DFT results

- HfZr2N3 [P21/m], +1.5% uniaxial strain along [100]: PET-OMat-S (machine-learned potential) mean atomic volume 12.1 Å3/atom